First-principles data

| Formula | System | Theory | Remark | Result |
|---|---|---|---|---|
| amorphous InGaZnO_x (In/Ga/Zn molar ratio 3/1/2) | O atom (neighbours Zn at 1.91 Å (which has 4 O), Zn at 1.92 Å (4 O), In at 2.07 Å (5 O)), defect-free quenched configuration #5, spectral broadening 1 eV, measured ZnO peak used as the energy calibration standard | r2SCAN with half a core hole | not checked against measurements; a learned potential made the glass | peak cross-section of the O K-edge absorption (the only peak) 1.33 Mb |
| amorphous InGaZnO4 of low density (5.53 g/cm³) | O atom (neighbours Zn at 1.98 Å (which has 4 O), Zn at 2.00 Å (4 O), In at 2.16 Å (5 O), In at 2.20 Å (6 O)), defect-free, quenched sample 7, 1 eV broadening, energy scale calibrated to ZnO's measured peak | LAK with a full core hole on r2SCAN geometries | not checked against measurements; a learned potential made the glass | peak cross-section of the O K-edge absorption (1st of 2 peaks) 1.09 Mb; peak cross-section of the O K-edge absorption (2nd of 2 peaks) 1.08 Mb |